Computed values

crystal & symmetry & system & functional & result \\
\hline
Ba3U2P2O5 & I4/mmm & - & r²SCAN & energy above the convex hull 38 meV per atom; atomisation energy per atom 5.90 eV atom⁻¹; crystallographic density D$_{x}$ 6.73 g/cm^3; energy of formation including the spin-orbit interaction -2.756 eV atom⁻¹ \\
Ni1 Pt2 Si2 & P-1 & - & r²SCAN & enthalpy of formation -0.57 eV atom⁻¹ \\
Ga1 I5 K2 & I4mm & - & r2SCAN+rVV10 & VBM-referenced center of mass of the occupied I 5p partial DOS -1.64 eV \\
B4 Gd2 Rh5 & Fmmm & - & r²SCAN & average Bader charge of Gd 1.63 e; average Bader charge of Rh -0.55 e; average Bader charge of B -0.14 e \\
Co1 O8 P2 Sn1 & P2$_{1}$/m & - & r2SCAN+U & enthalpy of formation -2.17 eV atom⁻¹ \\
Cl6 K1 Mg1 Mo1 & P-31c & - & r2SCAN+U+rVV10 & volume 27.0 Å³/atom \\
Cr1 F8 K2 & C2/m & - & r²SCAN & ⟨μ$_{spin}$(Cr)⟩ including induced moments 2 Bohr magnetons \\
Nb4InC2Sb & P-6m2 & - & r²SCAN & D(E$_{F}$) with spin-orbit interaction 0.37 per eV per atom \\
Al9 Ca1 Mn3 & C2/m & - & r²SCAN & enthalpy of formation -0.27 eV atom⁻¹ \\
Bi1 Mg8 Pd2 & C2/m & - & r²SCAN & ε$_{2}$ at 3 eV excluding the intraband (Drude) term 7.8; ε$_{2}$ at 5 eV excluding the intraband (Drude) term 3.6 \\
Eu1 Ge1 Mn2 N1 & Cmcm & 151Eu Mössbauer spectroscopy & r²SCAN & isomer shift at Eu nuclei (EuF$_{3}$ standard) -7.0 mm/s \\
Br6 Hf1 Na1 Rb1 & P-31c & - & r2SCAN+rVV10 & 4p orbital population per Rb atom (occupied states) 6.0; VBM-referenced center of mass of the occupied Rb 4p partial DOS -8.90 eV; 5d orbital population per Hf atom (occupied states) 2.5; 4p orbital population per Br atom (occupied states) 5.5; VBM-referenced center of mass of the occupied Br 4p partial DOS -1.13 eV \\
La3ZnGe3 & Imm2 & - & r²SCAN & NN Zn–Ge separation 2.44 Å; distance between nearest germanium atoms 2.60 Å; NN La–Ge separation 3.17 Å; NN La–Zn separation 3.18 Å \\
Cd2 Cl9 K3 Sr1 & P-3m1 & - & r2SCAN+rVV10 & calculated energy band gap 3.91 eV \\
F5 Tl1 & Cm & - & HSE & calculated smallest direct gap 4.62 eV; calculated E$_{g}$^SOC 4.61 eV; calculated min. direct gap (incl. SOC) 4.61 eV \\
MnIr3Al2 & P4/mmm & - & r²SCAN & Mn-3d N(E$_{F}$) per eV per Mn atom 0.21; Ir-5d N(E$_{F}$) per eV per Ir atom 0.25; Al-3p N(E$_{F}$) per eV per Al atom 0.073 \\
Ag1 Ca1 Tl1 & P-6m2 & - & r²SCAN & Ca-3d N(E$_{F}$) per eV per Ca atom 0.40; Ag-4d N(E$_{F}$) per eV per Ag atom 0.047; Tl-6s N(E$_{F}$) per eV per Tl atom 0.032; Tl-6p N(E$_{F}$) per eV per Tl atom 0.77 \\
Cl5 Rb1 Sn2 & I4/mcm & - & r2SCAN+rVV10 & bulk modulus 17 GPa \\
Cu2SiS3 & Cmc21 & - & r2SCAN shifted to the HSE06 gap & calculated E$_{onset}$ − E$_{g}$ 0.41 eV; photon energy at which the direct absorption coefficient reaches 10 μm⁻¹ 3.17 eV; coefficient of direct absorption for 589 nm light 0.00 per μm; theoretical maximum power conversion efficiency of a 0.5 μm thick solar cell from direct absorption 6.8 % \\
Au1 Pd2 Zn4 & I4/mmm & - & r²SCAN & intraband plasma frequency 6.00 eV; v$_{F}$,rms 8.83 ×10⁵ m/s; ρλ 12.9 ×10⁻¹⁶ Ω m²; smallest principal plasma frequency 4.75 eV; plasma frequency along the direction where it is highest 6.53 eV; product of bulk resistivity and mean free path (ρ$_{0λ}$) along the optimal axis 11.2 ×10⁻¹⁶ Ω m² \\
Pd1 Sb1 Sr1 & I4$_{1}$md & - & r2SCAN+rVV10 & enthalpy of formation -1.00 eV atom⁻¹ \\
Ba1 Na2 Nb2 O7 & Imm2 & - & HSE & calculated energy band gap 3.86 eV \\
As1 Bi1 O4 & Pmn2$_{1}$ & - & r²SCAN & ΔE(VB1–VB2) 0.00 eV \\
Cs2 Pd3 Se4 & Fmmm & - & r2SCAN+rVV10 & average Bader charge of Cs 0.79 e; average Bader charge of Pd 0.10 e; average Bader charge of Se -0.47 e \\